DFT results

[DFT (r2SCAN)] α-gallium nitride, Si-on-Ga substitution neighboring a Cd-on-Ga substitution, charge 0, C1 symmetry, local vibrational mode: the 4th highest of 10 found about its light atoms, mainly a stretch of N-Si (remark: the defect has a further local mode, which wasn't calculated; may lie within the host's longitudinal optical band): ²⁸Si→³⁰Si isotope shift of the harmonic frequency for the defect's Si atom = -3.5 cm⁻¹, change in harmonic vibrational frequency upon ¹⁵N labeling of one ¹⁴N located 1.79 Å from the Si of the defect = -9.9 cm⁻¹
[DFT (r2SCAN)] HfO2 (Pca21), Zr on Hf's site next to interstitial H, charge -1, C1 symmetry, local vibrational mode: the highest of 3: Δω_harm (H→D at the defect) = -448.4 cm⁻¹, harmonic frequency ratio r = ω(H)/ω(D) for deuterium substitution of the defect's hydrogen = 1.400
[DFT (r2SCAN)] CuAu-I ordered InGaAs2 (P-4m2), interstitial H next to interstitial H, In and Ga in alternate (001) planes (the real alloy is mostly random), charge 0, Cs symmetry, local vibrational mode: the 3rd highest of 4, mainly a rattling of the whole H2 molecule: change in harmonic vibrational wavenumber upon substituting deuterium for both hydrogen atoms in the defect = -176.1 cm⁻¹, harmonic frequency ratio r = ω(H,H)/ω(D,D) for the doubly deuterated defect = 1.402
[DFT (r2SCAN)] cubic yttrium oxide, N-on-O substitution neighboring a Hf-on-Y substitution, charge -1, C1 symmetry, local vibrational mode: the only one, mainly a stretch of Hf-N (remark: its lab check passed, but had no case like this): harmonic ¹⁴N → ¹⁵N isotope shift for the defect N atom = -18.3 cm⁻¹
[DFT (r2SCAN)] wurtzite aluminum nitride (P6₃mc, No. 186), N self-interstitial neighboring a N self-interstitial, charge 0, C1 symmetry, local vibrational mode: the highest of 3, mainly a stretch of N-N: harmonic isotopic shift on replacing both ¹⁴N atoms of the defect with ¹⁵N = -50.4 cm⁻¹
[DFT (r2SCAN)] 4H-SiC (P63mc), Be on Si's site next to P on Si's site, 4H polytype, charge 0, C1 symmetry, local vibrational mode: the 3rd highest of 3, mainly a stretch of C-Be, in a phonon gap (remark: its lab check passed, but had no case like this): Δν_harm (¹²C→¹³C, one C at 1.78 Å from defect P) = -13.9 cm⁻¹
[DFT (r2SCAN)] ordered Hf₀.₅Zr₀.₅O₂ (Pc, No. 7), H interstitial neighboring a W-on-Hf substitution, polar orthorhombic phase, Hf and Zr in alternate (001) planes, charge -1, C1 symmetry, local vibrational mode: the 2nd highest of 3: Δω_harm (H→D at the defect) = -422.2 cm⁻¹, harmonic frequency ratio r = ω(H)/ω(D) for deuterium substitution of the defect's hydrogen = 1.397